crystal & space group & case & theory & remark & DFT-LDA bandgap Eg [eV] & expt. \\
\hline
Ag3 Li1 & Pm-3m, cubic & compare: elements & LDA & - & 0.00 & - \\
L11 CoPt & - & compare: mixture & LDA & - & 0.00 & CoPt (P4/mmm): band gap = 0 eV (metallic, no gap) \\
Al6 Mg5 O14 & C2/m, monoclinic & compare: mixture & LDA & - & 4.94 & - \\
Ca3NdO4 & Pm-3m & compare: mixture & LDA & 4f levels left out & 0.00 & - \\